Computed values

compound	case	functional	remark	result
amorphous Ga-Zn oxide (Ga:Zn = 5:1)	O atom (bonded to 3 Ga; 3.52 Å from the defect) at an O vacancy holding two H (charge 0; as two H on metals; the missing O was bonded to 3 Ga; nearest metals Ga at 1.7 Å, Ga at 1.9 Å, Ga at 2.1 Å, Zn at 2.9 Å and Ga at 3.0 Å)	DFT-r2SCAN	such values missed their lab check; a learned potential made the glass	NQCC C_Q for ¹⁷O 3.60 MHz; quadrupole asymmetry parameter η 0.87
Ti at the coincidence-site interface joining Rh(111) to TiN(001)	substituting on the most compressed Rh site, one solute atom per 1.00 nm², matched at 16:11 surface cells, rotated by 4.3°, TiN strained by 2.4% and -0.8%	DFT-r2SCAN	not checked against measurements; an idealized interface, with no sites tried inside the TiN	energy change on moving the solute from a substitutional site in bulk Rh to the segregation site -0.06 eV
gas-phase exchange SiHCl$_{3}$ + Si(CH$_{3}$)$_{3}$(N(CH$_{3}$)$_{2}$) = SiCl$_{3}$N(CH$_{3}$)$_{2}$ + SiH(CH$_{3}$)$_{3}$	-	ωB97X-D3(BJ)	-	entropy change from separated reactants to the transition state on the singlet potential energy surface at 298 K and 1 bar -209.3 J/(mol K); ΔZPVE from the separated reactants to the singlet TS 10.4 kJ mol⁻¹
(2×1) Si(100) with one bromine atom chemisorbed on each atom of the surface dimers	etch step (*Si)2(*SiBr)SiBr + H2O(g) + H2O(g) → (*Si)2(*SiBr)Si(OH) + HBr(g) + H2O(g) (H2O replacing Br, with a second H2O as the proton's relay), 1.18 nm² cell	HSE06-D3(BJ)//r2SCAN+rVV10 with a CCSD(T) cluster correction	not checked against measurements	E$_{coads}$ (both molecules before reaction, negative when bound) -0.51 eV; energy of reaction for infinitely separated reactants and products 0.22 eV; ΔE (separated reactants → adsorbed products) -0.35 eV; product desorption energy (total for both gas molecules) 0.57 eV
pristine (110) face of NiAl	ordered monolayer of the amine C8H19N (R-NH2 → RNH2*, R = octyl), 3.46 molecules per nm², 2 per cell	r2SCAN+rVV10 on rev-vdW-DF2 geometries	this kind of calculation missed its lab check; such changes were mostly too negative	work-function modification Δϕ due to the coating -2.62 eV
unimolecular gas-phase decomposition of Cr(CO)$_{4}$(PF$_{3}$) to Cr(CO)$_{3}$(PF$_{3}$) + CO	-	r2SCAN-D4//ωB97X-D3(BJ)	not checked against measurements	dissociation energy at 0 K 1.96 eV
bond scission in SiH$_{3}$N(CH$_{3}$)$_{2}$* to give N(CH$_{3}$)$_{2}$* and SiH$_{3}$* on Si-terminated Mo$_{3}$Si(110) with a pre-existing O adlayer of 16.3 atoms per nm²	1.35 nm² cell	harmonic transition-state theory on rev-vdW-DF2	this method missed its lab check on clean surfaces' barriers; the barrier may be too high, as the path starts above the reactants' lowest state; the surface itself rearranges; counts from the reactant's rearranged layer; the top may be too high, as its layer is in a higher form than the reactant's; the search may have missed a lower arrangement of the layer; may include a further rebuilding of the surface; any barrier to entering the layer is left out; may be too fast, as any rise to the separated fragments isn't counted	log₁₀ of the reaction probability per gas-surface collision at 300 °C, without blocking by the layer -8.4
polar orthorhombic (Pca21) ZrO2 with La on 6.25% of the cation sites and Ta on 6.25% of the cation sites	(001) film at +2% biaxial strain, one quasi-random Zr28La2Ta2O64 cell, uniform polarization reversal through the tetragonal structure	r2SCAN+rVV10	this method missed its lab check; probably an upper bound; the tetragonal structure is distorted; real films switch at far lower fields	intrinsic E$_{c}$ from the steepest slope of the path (forward) 25.1 MV/cm; ideal coercive field from the steepest point of the switching energy profile, backward 26.7 MV/cm